Simulation summary

1. HfSiO<sub>4</sub> in No. 141, B at the Si position next to Ti at the Hf position, charge -1, atom: B with 4 O at 1.48 to 1.52 Å, part of the defect: PBEsol ΔSCF on r2SCAN geometries (remark: such values missed their lab check, which had only other elements) core-level B 1s binding-energy shift (relative to B on Si's site at charge -1) 0.09 eV
2. β-Si<sub>3</sub>N<sub>4</sub> in No. 176, B at the Si position next to Hf at the Si position, charge -1, atom: B with 4 N at 1.52 to 1.77 Å, part of the defect: r2SCAN ΔSCF (remark: such values missed their lab check, which had only other elements) core-level B 1s binding-energy shift (relative to B on Si's site at charge -1) -0.02 eV, initial-state part of the B 1s shift (relative to B on Si's site at charge -1) 0.00 eV, final-state (screening) part of the B 1s shift (relative to B on Si's site at charge -1) -0.02 eV
3. h-BN in No. 194, Be at the B position, at the measured lattice, charge -1, atom: B with 3 N at 1.40 to 1.47 Å, 2.5 Å from the defect: HSE06 ΔSCF on r2SCAN geometries (remark: such values missed their lab check, which had only other elements) core-level B 1s binding-energy shift (relative to the perfect crystal) -1.43 eV
4. amorphous InGaZnO<sub>4</sub> surface at a coverage of 6.9 OH per nm², B atom (in BClHO; bonded to O and Cl, and to O of the surface) of the adsorbed product of the step O-BCl2* + H2O → O-BCl(OH)* + HCl (earlier: BCl3 binds at O-H and loses Cl as HCl), coverage = 0.86/nm2: PBEsol ΔSCF on r2SCAN+rVV10 geometries (remark: not checked against measurements; one small patch, and a learned potential made the glass; the surface is metastable, as it has a lower form; the product may have lower forms) core-level B 1s binding-energy shift (relative to B bonded to 3 Cl in gaseous BCl3) -3.22 eV
5. H/Ru(0001) (1 ML, fcc hollow), B atom (bonded to 4 H, and to 3 Ru of the surface) of intact adsorbed BH3, coverage = 0.99/nm2: PBEsol ΔSCF on r2SCAN+rVV10 geometries (remark: not checked against measurements; a bond of the surface opens) core-level B 1s binding-energy shift (relative to B bonded to 3 H in gaseous BH3, after adding the adsorbate-free surface's work function) -3.76 eV
6. Si<sub>0.5</sub>Ge<sub>0.5</sub>(100)-p(2×2) (clean, asymmetric-dimer model), B atom (in BF2; bonded to 2 F, and to Ge of the surface) of reacted BF3 (split into BF2 (on Ge) and F (on Si)), coverage = 0.82/nm2: PBEsol ΔSCF on r2SCAN+rVV10 geometries (remark: not checked against measurements; one random arrangement of the alloy; other products may be lower; less sure, as electrons probably drifted into a level that the hole pulls down) core-level B 1s binding-energy shift (relative to B bonded to 3 F in gaseous BF3) -5.23 eV